Al4TeSe2S (space group P3m1)
functional: DFT (LDA)
cell volume per atom: 24.6 Å³/atom

fcc Sn
functional: DFT (PBE)
N(E) within ~0.2 eV of EF: 0.539 states/eV per atom
⟨vF⟩: 14.59 10⁵ m/s
arithmetic mean of the Voigt and Reuss shear moduli: 5.13 GPa
Hill Young's modulus EH: 14.87 GPa
single-crystal elastic constant C11: 48.50 GPa
single-crystal elastic constant C12: 47.73 GPa
measured: Sn (I41/amd): shear modulus 19 GPa (single crystal), Young's modulus 50 GPa (293 K, annealed)